formula, space group, case, method, remark, result
SiH3CH3* on Si-terminated Mo3Si(110) precovered with 17.7 Si*/nm², -, in-plane cell area 1.35 nm², rev-vdW-DF2, the search may have missed a lower arrangement of the layer, net adsorbate charge (Bader partitioning of the electron density) -0.03 e; Δφ on adsorption -0.14 eV; highest harmonic wavenumber of the adsorbate 3023 cm-1
reaction Al(N(CH3)2)(iPr-amd)* → Al(N(CH3)2)* + iPr-amd* on Al-terminated Ni2Al3(10-11), -, "iPr-amd: N,N'-diisopropylacetamidinate", harmonic transition-state theory on RPBE//rev-vdW-DF2, a much lower path may exist; DFT didn't follow the whole path, "log10(k_1/s⁻¹), forward step, T = 200 °C -0.7; log10(k_1/s⁻¹), forward step, T = 300 °C 1.7; log10(k_1/s⁻¹), forward step, T = 400 °C 3.3; log₁₀(k_−1/s⁻¹), reverse step, per site with θ = 1 for each reacting adsorbate, T = 300 °C -3.9"
GeS2 glass, -, "reaction S-S + H2O → S-OH + H-S of one molecule with one S-S bond, lowest value found among bonds of this type", rev-vdW-DF2 on r2SCAN+rVV10 geometries, the same calculation in r2SCAN+rVV10 missed its lab check on reaction energies; a learned potential made the glass, "ΔE_rxn (vs. free molecule + empty glass, negative = favourable) 0.59 eV"
Ni(CH2CHCH2)(CH2CCH2)–H bond-breaking step Ni(CH2CHCH2)2* → Ni(CH2CHCH2)(CH2CCH2)* + H* on Ni-terminated δ-Ni2Si(100) (b < a < c) with 5.7 Cl nm⁻² preadsorbed, -, in-plane cell area 1.05 nm², r2SCAN+rVV10//rev-vdW-DF2, "the same calculation in rev-vdW-DF2 missed its lab check on clean surfaces' barriers; the layer rearranges into a higher form than its reference, and a lower one may exist; DFT didn't follow the whole path; it binds differently on the clean surface", "coverage-induced shift of the transition-state energy from its clean-surface value, both relative to the gas phase 1.53 eV"
pristine TiC(100), -, "ordered monolayer of the phosphonic acid C12H27O3P (R-PO(OH)2 → RPO3H* + ½ H2, R = dodecyl), 4.29 × 10¹⁴ molecules/cm², 2 per cell", optB88-vdW on rev-vdW-DF2 geometries, not checked against measurements; noisy by about 0.05 eV, work function Φ of the uncoated substrate 4.70 eV
clean monoclinic ZrO2(-111), -, "ordered monolayer of the carboxylic acid C7H5F9O2 (R-COOH → RCOO* + H*, R = 1H,1H,2H,2H-perfluorohexyl, H* on a surface anion), 2.25 × 10¹⁴ molecules/cm², 1 per cell", rev-vdW-DF2, this kind of calculation missed its lab check, "z_max(molecules) − z_max(uncoated surface), excluding H atoms 6.8 Å"
reaction 92/5 Ti5Si3(s) + Ti(N(CH3)2)4(g) → 69/5 Ti5Si4(s) + 12 TiH2(s) + 8 TiC(s) + 4 TiN(s), -, -, rev-vdW-DF2, "this method missed its lab check, putting depositions too far uphill", "ΔE_rxn (electronic) -28.80 eV; reaction free energy ΔG(T = 200 °C, p_i = 1 bar for each gas) -27.47 eV; reaction free energy ΔG(T = 300 °C, p_i = 1 bar for each gas) -26.80 eV; reaction free energy ΔG(T = 400 °C, p_i = 1 bar for each gas) -26.11 eV"
Pt3Ge2, No. 63, -, r2SCAN + SOC, not checked against measurements; the lattice has imaginary phonons at 295 K in one or more functionals, spin-summed Fermi surface area 22.0 Å⁻²; average carrier speed at the Fermi level 6.81 ×10⁵ m/s; Fermi-level DOS per atom 0.363 states/(eV atom)
amorphous InGaZnO_x (In/Ga/Zn molar ratio 3/2/1), -, "In atom (bonded to 5 O; 3.36 Å from the defect) at an O vacancy holding two H (charge 0; as two H on metals; the missing O was bonded to 1 In, 1 Ga and 1 Zn; nearest metals Ga at 1.8 Å, Zn at 1.9 Å, In at 2.2 Å, Ga at 3.2 Å and Ga at 3.5 Å)", LAK on r2SCAN geometries, "such values missed their lab check, which had only other elements; a learned potential made the glass; the sign means little, as η is near 1", ¹¹⁵In NMR quadrupolar coupling parameter C_Q -78 MHz
zinc-blende gallium(III) arsenide, -, "Ti interstitial, defect conc. 1E20/cm3, q = +1, 3 unpaired e⁻, excl. free-carrier scattering", r2SCAN + T-matrix and Boltzmann transport, this method missed its lab check on dopants that give free carriers; the defect's scattering is probably a little low; leaves out scattering by the defect's spin or reorientation, reduction in lattice thermal conductivity at 300 K 34 %; increase in thermal resistivity at 300 K 12 m K/kW
reaction Rh(MeCp)* → Rh(cyclo[C(CH2)CHCHCHCH])* + H* on Rh(211) precovered with 5.6 O per nm², -, in-plane cell area 1.07 nm², optB88-vdW//rev-vdW-DF2, this method puts whole depositions too far uphill; the search may have missed a lower arrangement of the layer, reaction energy with each species adsorbed separately -0.02 eV
monoclinic hafnium dioxide, -, "complex of a Zr substitutional on Hf and a Ca substitutional on Hf, charge -1, spin 1/2, about C1 symmetry, nucleus: Hf with 7 O at 2.04 to 2.24 Å, 3.2 Å from the atom with the most spin", DD-PBE0 on HSE06 geometries, this charge is never the stable one, net unpaired spin inside the atomic Voronoi polyhedron -0.003 electrons